Calculated properties

Calculations on rhombohedral GeLu<sub>2</sub>Se [R-3m] with r²SCAN+D3(BJ)-ATM yield a density of states within about 0.2 eV of the Fermi level of 0.139 states/eV per atom.